Computed values

compound	space group	method	bulk modulus [GPa]
As<sub>2</sub>Co<sub>2</sub>HfZr	P-4m2	PET-OMat-S (machine-learned potential)	145